Calculated properties

Within PBEsol, V2MoCr [Fm-3m] (+1.5% [110] uniaxial strain) is found to have a DOS near EF (about ±0.2 eV) of 0.796 states/eV per atom and an average Fermi velocity of 5.330 10⁵ m/s. Within r2SCAN, SnGe [P-6m2] (-2% [0001] uniaxial strain) is found to have a DOS near EF (about ±0.2 eV) of 0.033 states/eV per atom, an E(ε) − E(0) of 4.700 meV per atom and a uniaxial stress σ (positive in tension) of -2.488 GPa. Mo3Ir [Pm-3n] (-2% [111] uniaxial strain) was studied in HSE12, where its DOS near EF (about ±0.2 eV) equals 0.705 states/eV per atom, its E(ε) − E(0) equals 5.400 meV per atom and its uniaxial stress σ (positive in tension) equals -5.545 GPa. Within PBEsol, HfPtAl [P6_3/mmc] (in the TiPtAl lattice) is found to have a DOS near EF (about ±0.2 eV) of 0.459 states/eV per atom. Ta2AlC [R-3m] was studied in vdW-DF, where its DOS near EF (about ±0.2 eV) equals 0.673 states/eV per atom and its average Fermi velocity equals 3.999 10⁵ m/s. LaNiCuSi2 [I-4m2] (in the ZrNiCuSi2 lattice) was studied in BLYP, where its DOS near EF (about ±0.2 eV) equals 0.553 states/eV per atom. WZn2Ag [P4/mmm] was studied in r2SCAN+SOC, where its DOS near EF (about ±0.2 eV) equals 0.306 states/eV per atom. Hf3S3Se2Te [P3m1] was studied in HSEsol+SOC, where its DOS near EF (about ±0.2 eV) equals 0.139 states/eV per atom. NiPTe [P3m1] was studied in HSE06, where its DOS near EF (about ±0.2 eV) equals 0.305 states/eV per atom and its average Fermi velocity equals 9.331 10⁵ m/s. Within r2SCAN, PdPtSi2 [Pmc2_1] is found to have a DOS near EF (about ±0.2 eV) of 0.256 states/eV per atom. Within r2SCAN, tungsten diarsenide (WAs2) [C2/m] (+2.4% (010) biaxial strain) is found to have a DOS near EF (about ±0.2 eV) of 0.391 states/eV per atom, an E(ε) − E(0) of 20.11 meV per atom and an average in-plane normal stress (+ tensile, − compressive) of 7.341 GPa. Within HSE06, WGeSi [C2/m] is found to have a DOS near EF (about ±0.2 eV) of 0.067 states/eV per atom.